Calculated properties

## MgHg6Te7 (R3m)
PET-OMAD-S (machine-learned potential) results
cell volume per atom: 34 Å^3/atom

## Co5W (P-62m, no. 189)
SevenNet-0 (machine-learned potential) results
remark: without LO-TO splitting
highest Γ-point phonon frequency: 306 cm^-1

## CN4Sn2 (Aea2, no. 41)
DFT-PBEsol results
cell volume per atom: 19 Å^3/atom

## half-Heusler MgPtSb (F-43m), -0.5% biaxial strain in the (110) plane
DFT-r2SCAN results
remark: without LO-TO splitting
highest Γ-point phonon frequency: 244 cm^-1

## ordered Ba0.5Ca0.5F (R-3m, no. 166)
DFT (LDA) results
remark: without LO-TO splitting
highest Γ-point phonon frequency: 340 cm^-1

## ordered Ga2CS0.5Se0.5 (I-4, no. 82)
DFT-HSE06 results
remark: doubtful: it includes the strain energy of another functional's geometry
heat of formation: -0.2 eV/atom

## ordered Sn0.2Ge0.8Se0.8Te0.2 (R3m, no. 160)
DFT (LDA) results
remark: doubtful: it includes the strain energy of another functional's geometry
heat of formation: -0.2 eV/atom

## PdSr (R-3m, no. 166), on the lattice of SrCu
DFT-r2SCAN results
average DOS within approximately ±0.2 eV of the Fermi level: 0.626 states/eV per atom
⟨v_F⟩: 3.008 10⁵ m/s

## RbBiSe2 (R-3m)
SevenNet-l3i5 (machine-learned potential) results
remark: without LO-TO splitting
highest Γ-point phonon frequency: 136 cm^-1

## AsGa2InSb2 (P3m1, no. 156), -3.6% biaxial strain in the (0001) plane
DFT-r2SCAN results
strain component in the direction normal to (0001): 1.901 %

## La2Si2O7 (lanthanum pyrosilicate) (C2/m, no. 12)
DFT-PBEsol results
heat of formation: -3.2 eV/atom

## ordered Mg0.2Cd0.8Se0.2Te0.8 (R3m, no. 160)
DFT-r2SCAN results
m_h* (harmonic average over directions): 0.286 m₀

## Cr5Se6Ti (P-31m, no. 162)
DFT-PBEsol results
remark: doubtful
cell volume per atom: 17 Å^3/atom

## CuMg3Zn2 (Amm2, no. 38)
DFT-HSE06 results
cell volume per atom: 18 Å^3/atom

## ordered CdSe0.5S0.25Te0.25 (Pm, no. 6)
DFT-r2SCAN results
lowest q = 0 optical phonon frequency ν_opt (minus sign if imaginary): 28.49 cm^-1

## HgGaCl (P3m1)
DFT (LDA) results
computed electronic band gap: 0.9 eV